B2NAs [Pm] | DFT (PBEsol) | V/N: 10.1 Å^3/atom
Rb2LiBiCl6 [P4/mmm] | DFT (r2SCAN) | theoretical Eg: 1.88 eV
WMoSe3Te [P3m1], +2% biaxial strain in the (0001) plane, other dimensions held | PBE+D3(BJ) | strain energy: 10.14 meV per atom | mean biaxial stress (tension positive): 3.944 GPa
PtAg [P63/mmc] | EAM (force field) | elastic tensor component C44: 39.41 GPa | isotropic Poisson ratio (VRH): 0.368 | longitudinal wave speed cL in a polycrystal: 3.932 km s⁻¹ | isotropic aggregate VS: 1.797 km s⁻¹ | Debye temperature from elastic constants: 242.5 K
Li2TaNbO6 [I4mm], +0.75% biaxial strain in the (001) plane | DFT (PBEsol) | lattice strain Δd/d0 of the (001) planes: -0.640 %
CuSnO2 [P4mm] | PBE+D3(BJ) (remark: doubtful) | V/N: 15.6 Å^3/atom
TaMo2 [P-3m1] | DFT (PBEsol) | V/N: 16.0 Å^3/atom
Ta [Fm-3m] | DFT (PBE) (remark: doubtful: the cell is unstable against strain in DFT) | elastic tensor component C11: 107.9 GPa | elastic tensor component C12: 231.6 GPa | elastic tensor component C44: 63.26 GPa
zinc-blende SiGe [F-43m], -1.6% biaxial strain in the (110) plane | MS2 | theoretical smallest valence-to-conduction band gap at the same k-point: 2.540 eV
orthorhombic Sb2Se3 [Pnma], +3% biaxial strain in the (100) plane, other dimensions held | PBE+D3(BJ) | hole eff. mass (directional harmonic avg.): 0.491 m₀ | strain energy: 12.85 meV per atom | mean biaxial stress (tension positive): 2.428 GPa
HfSSe [C2/m] | r2SCAN+D3(BJ) | theoretical smallest valence-to-conduction band gap at the same k-point: 0.933 eV
YSc2N3 [C2/m] | DFT (r2SCAN) | minimum first-shell coordination distance d_min of N: 2.274 angstrom | maximum distance from N to its first-shell neighbors: 2.399 angstrom
Ta2SiC [P4/mmm] | DFT (PBE) | Debye temperature from elastic constants: 430.1 K
RuNi2Ge [Fm-3m], on the lattice of RuNi2Sn | PW91 | density of states within about 0.2 eV of the Fermi energy: 1.366 states/eV per atom | average electron speed at the Fermi level: 1.964 10⁵ m/s | spin polarisation in the vicinity of the Fermi level: -32.07 % | maximum local spin moment: 0.624 μ_B
HfNi2Si2 [I4/mmm], +3% biaxial strain in the (100) plane | DFT (PBEsol) | V/N: 13.6 Å^3/atom
W3ReS6Se2 [P3m1] | GFN1-xTB (tight binding) (remark: doubtful: it relaxed to a cell whose proportions differ from the given one's by over 8%) | lowest zone-center optical phonon frequency (negative if imaginary): 13.94 cm^-1